When an O atom (bonded to 3 Ga at 1.83 to 2.11 Å) in amorphous oxide with a metal composition of In:Ga:Zn = 1:4:1 (quenched structure 6, no defects) is calculated with DFT (r2SCAN) (remark: such values missed their lab check; a learned potential made the glass), the ¹⁷O NMR quadrupolar coupling parameter C_Q is 4.03 MHz and the asymmetry ηQ of the quadrupole coupling tensor is 0.21.
When an O atom (bonded to 4 Zn at 1.91 to 2.05 Å) in amorphous GaZnO_x (Ga/Zn = 1/5) (quenched structure 7, no defects) is calculated with DFT (r2SCAN) (remark: such values missed their lab check; a learned potential made the glass), the ¹⁷O NMR quadrupolar coupling parameter C_Q is -2.14 MHz and the asymmetry ηQ of the quadrupole coupling tensor is 0.72.
When an O atom (bonded to 4 In; 2.95 Å from the defect) at interstitial H (charge -1; as H on metal; nearest metals In at 1.9 Å, Zn at 2.0 Å, In at 2.2 Å, In at 3.0 Å and In at 3.4 Å) in amorphous In-Zn oxide (In:Zn = 1:1) is calculated with HSE06 on r2SCAN geometries (remark: such values missed their lab check; a learned potential made the glass; usually not the lowest form at this charge; includes a lasting rearrangement of the glass), the ¹⁷O NMR quadrupolar coupling parameter C_Q is 1.97 MHz.
We ran HSE06 on r2SCAN geometries on an O atom (bonded to 2 Ga; to 2 Ga and 1 Zn without the defect; 1.55 Å from the defect) at interstitial H (charge +1; as a hydroxyl; nearest metals Ga at 2.3 Å, Ga at 2.5 Å, Zn at 2.6 Å, Ga at 2.6 Å and Zn at 3.1 Å) in amorphous GaZnO_x (Ga/Zn = 5/1) (remark: such values missed their lab check; a learned potential made the glass) and found that its ¹⁷O NMR quadrupolar coupling parameter C_Q is -5.78 MHz.
When an O atom (bonded to 1 In, 2 Ga and 1 Zn; 3.33 Å from the defect) at interstitial H (charge -1; as H on metal; nearest metals Zn at 1.7 Å, Zn at 1.9 Å, In at 2.3 Å, Ga at 2.4 Å and Zn at 3.1 Å) in amorphous In-Ga-Zn oxide (In:Ga:Zn = 5:1:3) is calculated with HSE06 on r2SCAN geometries (remark: such values missed their lab check; a learned potential made the glass; usually not the lowest form at this charge), the ¹⁷O NMR quadrupolar coupling parameter C_Q is -3.37 MHz.
When an O atom (neighbours Ga at 1.75 Å (which has 4 O), Ga at 1.80 Å (4 O); 2.48 Å from the defect) at an O vacancy holding two H (charge 0; as two H on metals; the missing O was bonded to 3 Ga; nearest metals Ga at 1.9 Å, Ga at 2.2 Å, Ga at 2.6 Å, Ga at 2.7 Å and Ga at 2.9 Å) in Ga2O3 (amorphous) is calculated with LAK on r2SCAN geometries (remark: such values missed their lab check; a learned potential made the glass), the ¹⁷O NMR quadrupolar coupling parameter C_Q is -6.25 MHz and the asymmetry ηQ of the quadrupole coupling tensor is 0.76.
We ran HSE06 on r2SCAN geometries on an O atom (bonded to 4 In; 3.34 Å from the defect) at interstitial H (charge -1; as a hydroxyl; nearest metals In at 2.2 Å, In at 2.5 Å, Zn at 2.5 Å, In at 2.9 Å and Zn at 3.2 Å) in amorphous InZnO_x (In/Zn = 2/1) (remark: such values missed their lab check; a learned potential made the glass; it may ionize in a larger cell; metals trap two of the electrons, and in HSE06 such forms are almost never as stable as charge +1) and found that its ¹⁷O NMR quadrupolar coupling parameter C_Q is 1.65 MHz.
When an O atom (bonded to 1 In, 1 Ga and 2 Zn; 3.46 Å from the defect) at interstitial H (charge -1; as H on metal; nearest metals Zn at 1.6 Å, Zn at 1.7 Å, Zn at 2.8 Å, Zn at 2.8 Å and Ga at 3.0 Å) in amorphous oxide with a metal composition of In:Ga:Zn = 2:1:3 is calculated with HSE06 on r2SCAN geometries (remark: such values missed their lab check; a learned potential made the glass; usually not the lowest form at this charge), the ¹⁷O NMR quadrupolar coupling parameter C_Q is 1.58 MHz.
When an O atom (bonded to 1 In, 1 Ga and 2 Zn; 3.33 Å from the defect) at an O vacancy (charge 0; the missing O was bonded to 1 Ga and 3 Zn; nearest metals Ga at 1.4 Å, Zn at 1.7 Å, Zn at 1.8 Å, Zn at 2.5 Å and Zn at 3.5 Å) in amorphous In-Ga-Zn oxide (In:Ga:Zn = 1:3:6) is calculated with DFT (r2SCAN) (remark: such values missed their lab check; a learned potential made the glass), the ¹⁷O NMR quadrupolar coupling parameter C_Q is -2.68 MHz and the asymmetry ηQ of the quadrupole coupling tensor is 0.40.
When an O atom (bonded to 3 Ga; 3.41 Å from the defect) at interstitial H (charge -1; as a hydroxyl; nearest metals Ga at 2.4 Å, Zn at 2.5 Å, Ga at 2.7 Å, Zn at 2.8 Å and Ga at 2.9 Å) in amorphous GaZnO_x (Ga/Zn = 2/1) is calculated with DFT (r2SCAN) (remark: such values missed their lab check; a learned potential made the glass; metals trap two of the electrons; includes a lasting rearrangement of the glass), the ¹⁷O NMR quadrupolar coupling parameter C_Q is 5.21 MHz and the asymmetry ηQ of the quadrupole coupling tensor is 0.10.
When an O atom (bonded to 2 In and 1 Ga; 3.45 Å from the defect) at an O vacancy (charge +2; the missing O was bonded to 3 In; nearest metals In at 1.8 Å, In at 2.1 Å, In at 2.5 Å, In at 3.3 Å and Ga at 3.3 Å) in amorphous InGaO_x (In/Ga = 2/1) is calculated with HSE06 on r2SCAN geometries (remark: such values missed their lab check; a learned potential made the glass; includes a lasting rearrangement of the glass), the ¹⁷O NMR quadrupolar coupling parameter C_Q is 5.11 MHz.
When an O atom (neighbours Ga at 1.81 Å (which has 4 O), Ga at 2.01 Å (6 O), In at 2.22 Å (3 O); 3.68 Å from the defect) at an O vacancy holding one H (charge -1; as H on metal; the missing O was bonded to 1 In and 2 Ga; nearest metals Ga at 1.6 Å, Ga at 2.0 Å, In at 2.2 Å, Ga at 3.3 Å and Ga at 3.3 Å) in amorphous In-Ga oxide (In:Ga = 1:5) is calculated with HSE06 on r2SCAN geometries (remark: such values missed their lab check; a learned potential made the glass; metals trap two of the electrons, and in HSE06 such forms are almost never as stable as charge +1; the sign means little, as η is near 1), the ¹⁷O NMR quadrupolar coupling parameter C_Q is -5.16 MHz and the asymmetry ηQ of the quadrupole coupling tensor is 0.93.
We ran LAK on r2SCAN geometries on an O atom (bonded to 3 In and 1 Zn; 2.70 Å from the defect) at interstitial H (charge -1; as H on metal; nearest metals Zn at 1.8 Å, In at 2.0 Å, In at 2.1 Å, Zn at 2.9 Å and Zn at 2.9 Å) in amorphous In-Zn oxide (In:Zn = 1:2) (remark: such values missed their lab check; a learned potential made the glass; usually not the lowest form at this charge; includes a lasting rearrangement of the glass) and found that its ¹⁷O NMR quadrupolar coupling parameter C_Q is 2.71 MHz.
When an O atom (bonded to 4 Zn; 3.84 Å from the defect) at an O vacancy with one H 2.1 Å away (charge -1; as H on metal; the missing O was bonded to 1 Ga and 2 Zn; the metals nearest to the vacant site are Ga at 1.5 Å, Zn at 1.6 Å, Zn at 1.9 Å, Ga at 3.3 Å and Zn at 3.4 Å) in amorphous oxide with a metal composition of In:Ga:Zn = 1:1:4 is calculated with HSE06 on r2SCAN geometries (remark: such values missed their lab check; a learned potential made the glass; it may ionize in a larger cell; metals trap two of the electrons, and in HSE06 such forms are almost never as stable as charge +1), the ¹⁷O NMR quadrupolar coupling parameter C_Q is -1.39 MHz.
We ran HSE06 on r2SCAN geometries on an O atom (bonded to 4 In; 2.56 Å from the defect) at an O vacancy (charge +2; the missing O was bonded to 3 In; nearest metals In at 2.2 Å, In at 2.4 Å, In at 2.6 Å, In at 3.0 Å and In at 3.4 Å) in In2O3 (amorphous) (remark: such values missed their lab check; a learned potential made the glass) and found that its ¹⁷O NMR quadrupolar coupling parameter C_Q is 1.75 MHz.
When an O atom (bonded to 1 In and 2 Ga; 3.20 Å from the defect) at an O vacancy (charge 0; the missing O was bonded to 3 Ga; nearest metals Ga at 1.6 Å, Ga at 1.7 Å, Ga at 2.3 Å, Ga at 2.9 Å and Ga at 3.1 Å) in amorphous InGaO_x (In/Ga = 1/2) is calculated with DFT (r2SCAN) (remark: such values missed their lab check; a learned potential made the glass), the ¹⁷O NMR quadrupolar coupling parameter C_Q is 4.42 MHz and the asymmetry ηQ of the quadrupole coupling tensor is 0.23.
When an O atom (bonded to 2 Ga and 1 Zn; 3.17 Å from the defect) at an O vacancy holding one H (charge -1; as H on metal; the missing O was bonded to 2 Ga and 1 Zn; nearest metals Ga at 1.7 Å, Ga at 2.0 Å, Zn at 2.2 Å, Ga at 3.6 Å and Ga at 3.6 Å) in amorphous GaZnO_x (Ga/Zn = 1/1) is calculated with HSE06 on r2SCAN geometries (remark: such values missed their lab check; a learned potential made the glass; metals trap two of the electrons), the ¹⁷O NMR quadrupolar coupling parameter C_Q is 4.64 MHz.
We ran DFT (r2SCAN) on an O atom (bonded to 2 In and 2 Zn at 1.93 to 2.24 Å) in amorphous oxide with a metal composition of In:Ga:Zn = 5:1:6 (quenched structure 6, no defects) (remark: such values missed their lab check; a learned potential made the glass) and found that its ¹⁷O NMR quadrupolar coupling parameter C_Q is -1.92 MHz and its asymmetry ηQ of the quadrupole coupling tensor is 0.40.
When an O atom (bonded to 3 In and 1 Ga; 2.95 Å from the defect) at an O vacancy holding one H (charge -1; as H on metal; the missing O was bonded to 2 In and 1 Ga; nearest metals Ga at 1.7 Å, In at 1.8 Å, In at 2.2 Å, Ga at 3.1 Å and Ga at 3.4 Å) in amorphous oxide with a metal composition of In:Ga:Zn = 3:2:1 is calculated with DFT (r2SCAN) (remark: such values missed their lab check; a learned potential made the glass; it may ionize in a larger cell; metals trap two of the electrons, and in HSE06 such forms are almost never as stable as charge +1), the ¹⁷O NMR quadrupolar coupling parameter C_Q is 3.51 MHz and the asymmetry ηQ of the quadrupole coupling tensor is 0.34.
We ran LAK on r2SCAN geometries on an O atom (bonded to 2 Ga and 2 Zn; to 1 Ga and 2 Zn without the defect; 2.61 Å from the defect) at interstitial H (charge -1; as H on metal; nearest metals Zn at 1.7 Å, Ga at 1.7 Å, Zn at 2.7 Å, Zn at 3.0 Å and Zn at 3.1 Å) in amorphous GaZnO_x (Ga/Zn = 1/2) (remark: such values missed their lab check; a learned potential made the glass; usually not the lowest form at this charge) and found that its ¹⁷O NMR quadrupolar coupling parameter C_Q is 0.83 MHz.
When an O atom (bonded to 2 In and 1 Ga; 3.92 Å from the defect) at interstitial H (charge -1; as a hydroxyl; nearest metals Ga at 2.4 Å, Zn at 2.6 Å, In at 2.8 Å, Ga at 3.0 Å and Ga at 3.1 Å) in amorphous oxide with a metal composition of In:Ga:Zn = 2:3:1 is calculated with DFT (r2SCAN) (remark: such values missed their lab check; a learned potential made the glass; metals trap two of the electrons, and in HSE06 such forms are almost never as stable as charge +1; includes a lasting rearrangement of the glass), the ¹⁷O NMR quadrupolar coupling parameter C_Q is 5.98 MHz and the asymmetry ηQ of the quadrupole coupling tensor is 0.10.
When an O atom (bonded to 2 In and 1 Ga; 3.36 Å from the defect) at an O vacancy (charge +2; the missing O was bonded to 3 In and 1 Ga; nearest metals In at 2.3 Å, Ga at 2.4 Å, In at 2.6 Å, In at 2.8 Å and In at 3.8 Å) in amorphous InGaO_x (In/Ga = 1/1) is calculated with HSE06 on r2SCAN geometries (remark: such values missed their lab check; a learned potential made the glass), the ¹⁷O NMR quadrupolar coupling parameter C_Q is 3.48 MHz.
We ran HSE06 on r2SCAN geometries on an O atom (bonded to 1 In and 3 Zn; to 1 In and 2 Zn without the defect; 3.14 Å from the defect) at an O vacancy (charge 0; the missing O was bonded to 2 In and 2 Zn; nearest metals Zn at 1.4 Å, In at 1.8 Å, Zn at 2.3 Å, In at 3.1 Å and Zn at 3.2 Å) in amorphous oxide with a metal composition of In:Ga:Zn = 1:3:2 (remark: such values missed their lab check; a learned potential made the glass) and found that its ¹⁷O NMR quadrupolar coupling parameter C_Q is -3.40 MHz.
We ran LAK on r2SCAN geometries on an O atom (bonded to 3 In; 3.50 Å from the defect) at interstitial H (charge +1; as a hydroxyl; nearest metals Ga at 2.4 Å, In at 2.6 Å, In at 2.8 Å, In at 2.9 Å and Zn at 3.2 Å) in amorphous oxide with a metal composition of In:Ga:Zn = 10:1:1 (remark: such values missed their lab check; a learned potential made the glass; includes a lasting rearrangement of the glass) and found that its ¹⁷O NMR quadrupolar coupling parameter C_Q is 4.19 MHz.
We ran HSE06 on r2SCAN geometries on an O atom (bonded to 1 In, 1 Ga and 1 Zn at 1.83 to 2.08 Å) in amorphous oxide with a metal composition of In:Ga:Zn = 1:2:1 (quenched structure 6, no defects) (remark: such values missed their lab check; a learned potential made the glass) and found that its ¹⁷O NMR quadrupolar coupling parameter C_Q is 6.41 MHz.
When an O atom (bonded to 4 In; 2.72 Å from the defect) at interstitial H (charge -1; as H on metal; nearest metals Zn at 1.7 Å, In at 1.8 Å, In at 2.8 Å, In at 2.8 Å and Ga at 3.4 Å) in amorphous oxide with a metal composition of In:Ga:Zn = 3:1:2 is calculated with HSE06 on r2SCAN geometries (remark: such values missed their lab check; a learned potential made the glass; usually not the lowest form at this charge), the ¹⁷O NMR quadrupolar coupling parameter C_Q is 3.90 MHz.
We ran LAK on r2SCAN geometries on an O atom (bonded to 1 In and 3 Zn; 2.91 Å from the defect) at an O vacancy holding two H (charge 0; as two H on metals; the missing O was bonded to 2 In and 2 Zn; nearest metals Zn at 1.9 Å, In at 2.2 Å, In at 2.5 Å, Zn at 2.7 Å and Zn at 3.6 Å) in amorphous InZnO_x (In/Zn = 1/5) (remark: such values missed their lab check; a learned potential made the glass) and found that its ¹⁷O NMR quadrupolar coupling parameter C_Q is -2.14 MHz.
When an O atom (bonded to 3 In and 1 Zn at 2.12 to 2.32 Å) in amorphous InZnO_x (In/Zn = 5/1) (quenched structure 7, no defects) is calculated with DFT (r2SCAN) (remark: such values missed their lab check; a learned potential made the glass), the ¹⁷O NMR quadrupolar coupling parameter C_Q is 3.67 MHz and the asymmetry ηQ of the quadrupole coupling tensor is 0.33.
When an O atom (bonded to 1 In, 1 Ga and 1 Zn; 2.91 Å from the defect) at interstitial H (charge -1; as H on metal; nearest metals Zn at 1.7 Å, In at 2.0 Å, In at 2.8 Å, Zn at 3.1 Å and Ga at 3.4 Å) in amorphous oxide with a metal composition of In:Ga:Zn = 1:1:2 is calculated with DFT (r2SCAN) (remark: such values missed their lab check; a learned potential made the glass; usually not the lowest form at this charge), the ¹⁷O NMR quadrupolar coupling parameter C_Q is 4.46 MHz and the asymmetry ηQ of the quadrupole coupling tensor is 0.39.
When an O atom (bonded to 3 In and 1 Ga; 3.50 Å from the defect) at an O vacancy (charge +2; the missing O was bonded to 2 In and 1 Ga; nearest metals Ga at 2.3 Å, In at 2.5 Å, In at 2.5 Å, Ga at 2.6 Å and In at 2.9 Å) in amorphous InGaO_x (In/Ga = 3/1) is calculated with DFT (r2SCAN) (remark: such values missed their lab check; a learned potential made the glass), the ¹⁷O NMR quadrupolar coupling parameter C_Q is 5.05 MHz and the asymmetry ηQ of the quadrupole coupling tensor is 0.57.